{"formula": "Sr3Al2P4", "sg": "C2/c", "case": "Pr on Sr's site, site 4e at 0 0.1 0.25, in the growth that favours it most", "xc": "r2SCAN with HSE06 band edges", "remark": "further charges may be stable", "formation energy with Fermi level in mid gap [eV]": 0.26}
{"formula": "tetragonal Ba2ScO3F", "sg": "I4mm", "case": "V_F, defect formation energy minimized over growth conditions", "xc": "r2SCAN with HSE06 band edges", "formation energy with Fermi level in mid gap [eV]": -0.56}
{"formula": "trigonal MgZnSe2", "sg": "P3m1", "case": "Nd_Zn, defect formation energy minimized over growth conditions", "xc": "r2SCAN+rVV10 with HSE06 band edges", "formation energy with Fermi level in mid gap [eV]": 0.80}
{"formula": "orthorhombic MgCd3Te4", "sg": "Amm2", "case": "Cd_Mg, defect formation energy minimized over growth conditions", "xc": "r2SCAN+rVV10 with HSE06 band edges", "formation energy with Fermi level in mid gap [eV]": -0.01}
{"formula": "Ba2SeS", "sg": "R-3m", "case": "interstitial H, in the growth that favours it most", "xc": "r2SCAN+rVV10 with HSE06 band edges", "formation energy with Fermi level in mid gap [eV]": 1.39}
{"formula": "cubic In7AlAs8", "sg": "F-43m", "case": "V_In, 4a (0, 0, 0), allowed μi giving the lowest defect ΔHf", "xc": "r2SCAN+rVV10 with HSE06 band edges", "remark": "further charges may be stable", "formation energy with Fermi level in mid gap [eV]": 2.33}
{"formula": "Sr6Al7O16F", "sg": "I-42d", "case": "Cl on O's site, site 16e at 0.07 0.19 0.31, in the growth that favours it most", "xc": "r2SCAN with HSE06 band edges", "formation energy with Fermi level in mid gap [eV]": 1.06}
{"formula": "monoclinic TlSbP2Se6", "sg": "P21", "case": "As_Se, 2a (0.15, 0.41, 0.52), allowed μi giving the lowest defect ΔHf", "xc": "r2SCAN+rVV10 with HSE06 band edges", "formation energy with Fermi level in mid gap [eV]": 0.23}
{"formula": "Hf3SnO8", "sg": "P2", "case": "interstitial H, in the growth that favours it most", "xc": "r2SCAN with HSE06 band edges", "remark": "further charges may be stable", "formation energy with Fermi level in mid gap [eV]": 0.42}
{"formula": "tetragonal K2SrP4O12", "sg": "I-4", "case": "F_O, Wyckoff position 8g (0.11, 0.69, 0.04), chemical potential limit giving the lowest defect formation energy", "xc": "r2SCAN with HSE06 band edges", "formation energy with Fermi level in mid gap [eV]": 0.87}
{"formula": "triclinic Hf3ZrO8", "sg": "P-1", "case": "Dy_Zr, defect formation energy minimized over growth conditions", "xc": "r2SCAN with HSE06 band edges", "formation energy with Fermi level in mid gap [eV]": -0.10}
{"formula": "trigonal Ca2Bi2Se5", "sg": "P-3m1", "case": "Bi_Ca, defect formation energy minimized over growth conditions", "xc": "r2SCAN+rVV10 with HSE06 band edges", "remark": "further charges may be stable", "formation energy with Fermi level in mid gap [eV]": -0.01}